At the DFT (r2SCAN) level, hexagonal MoWS2Se2 in #187 shows a mean electron mass of 0.50 electron masses. According to rev-vdW-DF2, h-BN in #194 (+2% [11-20] uniaxial strain) has a lattice constant c of 6.554 Å, a density of 2.270 g/cm³, a mean distance to the nearest neighbour of 1.449 Å, a shortest distance from N to its first shell of neighbours of 1.449 Å, a longest distance from N to its first shell of neighbours of 1.466 Å and a mean transverse strain of -0.173 %. In the lab, unstrained BN (hexagonal (h-BN), P63/mmc) shows a = 2.504, c = 6.666 Å. In the lab, unstrained BN (layered, graphite-like, P63/mmc) shows a density of 2.25 g/cm³. At the PET-MAD-S 1.6 (machine-learned potential) level, CsCl-type RuSi in #221 (ε_biax = +3% in the (110) plane) shows a volume of 12.8 Å³ per atom. According to SevenNet-l3i5 (machine-learned potential), rhombohedral CuSnO3 in #155 has a lowest optical phonon at the zone centre (negative if imaginary) of 70.96 cm⁻¹. According to Stillinger-Weber (force field), trigonal Cd6S5Te in #156 (-2.25% (0001) biaxial strain, out-of-plane dimension fixed) has an energy relative to the unstrained cell of 12.83 meV/atom and a mean in-plane stress, positive in tension of -3.733 GPa. At the PET-MAD-S 1.6 (machine-learned potential) level, orthorhombic HfWCN in #31 shows a shear modulus (Hill average) of 199.1 GPa and a Young's modulus (Hill average) of 485.6 GPa. According to MACE-MPA-0 (machine-learned potential), trigonal YAgOTe in #156 (remark: doubtful: it relaxed to a cell whose proportions differ from the given one's by over 8%) has a bulk modulus of 56 GPa. According to DFT-PBE, tetragonal Lu2Si3N4O3 in #113 has a lowest optical phonon at the zone centre (negative if imaginary) of 52.16 cm⁻¹.